HSE06 predicts that hexagonal Cu$_2$Nb (P6/mmm) has a lowest optical phonon at the zone centre (negative if imaginary) of 106.4 cm⁻¹.
WC predicts that a sheet of NbS2 (-1% uniaxial strain in its plane, at right angles to a shortest lattice vector) has a lowest optical phonon at the zone centre (negative if imaginary) of 219.4 cm⁻¹.
MACE-MPA-0 (machine-learned potential) gives monoclinic SnBa$_2$O$_2$S$_2$ (P2$_1$/m) a lowest optical phonon at the zone centre (negative if imaginary) of 33.30 cm⁻¹.
PBEsol predicts that Ru2AgCu3 (Amm2) has a lowest optical phonon at the zone centre (negative if imaginary) of 62.77 cm⁻¹.
PET-MAD-S 1.6 (machine-learned potential) predicts that tetragonal LaKI$_4$ (P4/mmm) has a lowest optical phonon at the zone centre (negative if imaginary) of 26.30 cm⁻¹.
PET-OMat-S (machine-learned potential) gives Hg4Zn3Se2Te5 (R3m) a lowest optical phonon at the zone centre (negative if imaginary) of 15.27 cm⁻¹.
PBEsol gives tetragonal Al$_3$RhCu$_2$ (P4/mmm) a lowest optical phonon at the zone centre (negative if imaginary) of 115.8 cm⁻¹.
PET-OMat-S (machine-learned potential) gives monoclinic ZnKSbBr$_2$Cl$_4$ (C2) a lowest optical phonon at the zone centre (negative if imaginary) of 24.87 cm⁻¹.
PBEsol gives trigonal Hg$_5$CdS$_2$Te$_4$ (P3m1) a lowest optical phonon at the zone centre (negative if imaginary) of 15.05 cm⁻¹.
EAM (force field) gives monoclinic Ni$_3$Pt$_3$Co$_2$ (Pm) a lowest optical phonon at the zone centre (negative if imaginary) of 75.05 cm⁻¹.
MACE-MPA-0 (machine-learned potential) predicts that cubic Bi$_2$SnHg (Fm$\bar{3}$m) has a lowest optical phonon at the zone centre (negative if imaginary) of 47.06 cm⁻¹.
PBEsol predicts that orthorhombic Ni$_2$YB$_2$ (Fddd) has a lowest optical phonon at the zone centre (negative if imaginary) of 33.27 cm⁻¹.
MACE-MPA-0 (machine-learned potential) gives Cd2HgZnSe4 (Pm) a lowest optical phonon at the zone centre (negative if imaginary) of 23.30 cm⁻¹.
PET-OMat-S (machine-learned potential) gives anti-CdCl2-type Cs$_2$O (-1.5% biaxial strain in the (0001) plane) a lowest optical phonon at the zone centre (negative if imaginary) of 52.26 cm⁻¹.
SevenNet-l3i5 (machine-learned potential) predicts that SrAl2HfO6 (R32) has a lowest optical phonon at the zone centre (negative if imaginary) of -230.9 cm⁻¹.
MACE-MPA-0 (machine-learned potential) predicts that orthorhombic Co$_4$LaSi (Cmmm) has a lowest optical phonon at the zone centre (negative if imaginary) of 76.22 cm⁻¹.
PET-OMat-S (machine-learned potential) predicts that rhombohedral HgSnCd$_3$Se$_5$ (R3m) has a lowest optical phonon at the zone centre (negative if imaginary) of -47.77 cm⁻¹.
PET-OMat-S (machine-learned potential) predicts that tetragonal BeMgSi$_2$P$_4$ (I$\bar{4}$) has a lowest optical phonon at the zone centre (negative if imaginary) of 140.8 cm⁻¹.
MACE-MPA-0 (machine-learned potential) gives orthorhombic VW$_3$Si$_8$ (Cmmm) a lowest optical phonon at the zone centre (negative if imaginary) of 117.2 cm⁻¹.
GAM predicts that orthorhombic AlZnZr$_2$ (Pmmm) has a lowest optical phonon at the zone centre (negative if imaginary) of 130.3 cm⁻¹.
PET-OMAD-S (machine-learned potential) gives tetragonal ZnPbTe$_2$ (I$\bar{4}$2d) a lowest optical phonon at the zone centre (negative if imaginary) of 30.22 cm⁻¹.
r2SCAN gives tetragonal Ir$_2$FeHf (P4/mmm) (remark: doubtful: it relaxed to a cell whose proportions differ from the given one's by over 8%) a lowest optical phonon at the zone centre (negative if imaginary) of 111.9 cm⁻¹.
PET-OMat-S+D3(BJ) (machine-learned potential) gives orthorhombic AuS$_2$Br (C222$_1$) a lowest optical phonon at the zone centre (negative if imaginary) of 44.01 cm⁻¹.
r2SCAN gives LaMnTiSi2 (I-4m2) (remark: doubtful) a lowest optical phonon at the zone centre (negative if imaginary) of 141.6 cm⁻¹.
vdW-DF2 gives monoclinic Be$_2$Sn$_2$P$_3$Bi (C2) a lowest optical phonon at the zone centre (negative if imaginary) of 73.75 cm⁻¹.
PET-OMat-S (machine-learned potential) gives monoclinic Ni$_2$CaSb$_2$ (C2/m) a lowest optical phonon at the zone centre (negative if imaginary) of 23.32 cm⁻¹.
PET-OMat-S (machine-learned potential) predicts that tetragonal Al$_3$Fe$_4$ (I4/mmm) has a lowest optical phonon at the zone centre (negative if imaginary) of 129.0 cm⁻¹.
SevenNet-0 (machine-learned potential) gives monoclinic AgPt$_2$Ni$_3$ (Cm) a lowest optical phonon at the zone centre (negative if imaginary) of 51.14 cm⁻¹.
PBEsol predicts that rhombohedral InLaS$_2$ (R$\bar{3}$m) has a lowest optical phonon at the zone centre (negative if imaginary) of 53.30 cm⁻¹.
MACE-MPA-0 (machine-learned potential) predicts that cubic ordered NiSi$_{0.5}$Ge$_{0.5}$ (Fm$\bar{3}$m) has a lowest optical phonon at the zone centre (negative if imaginary) of 82.33 cm⁻¹.
HSE06 predicts that hexagonal HfPo (P6$_3$/mmc) has a lowest optical phonon at the zone centre (negative if imaginary) of 74.42 cm⁻¹.
MACE-MPA-0 (machine-learned potential) gives tetragonal Cu$_2$ScO$_4$ (I4$_1$/a) a lowest optical phonon at the zone centre (negative if imaginary) of 160.8 cm⁻¹.